Calculated properties

compound; space group; case; functional; remark; defect formation energy [eV]
PtSeTe; P-3m1; neutral Se-on-Pt antisite (next to 3 Se and 3 Te), 36-atom cell, from the pure elements; HSE06+D3(BJ); doubtful: it includes the strain energy of another functional's geometry; 1.84